Calculated properties

At the r2SCAN+rVV10 with HSE06 band edges level, a Cr interstitial in indium arsenide (μi = μi(pure element) for every species) (remark: a lower state may be missing; not checked against measurements) shows a defect formation energy E^f for a mid-gap Fermi level of 0.93 eV and a thermodynamically stable charge state at EF = E_VBM + Eg/2 of 1 e.